* In2 N4 Sc1 Y1 [R3̄m, No. 166], -0.8% [0001] uniaxial strain: DFT (PBEsol) energy relative to the unstrained cell 0.787 meV/atom, uniaxial stress, positive in tension -2.291 GPa
* Ga1 Li1 Mg2 S4 [I4̄2m, No. 121]: DFT (PBEsol) mean electron mass 0.29 electron masses
* Mg1 Si1 Sr1 [P4₂/mmc, No. 131]: vdW-DF3-opt1 volume 29 Å³ per atom
* Co2 Cu2 Ni1 Pt1 [P4/mmm, No. 123]: HLE17 calculated band gap 0.0 eV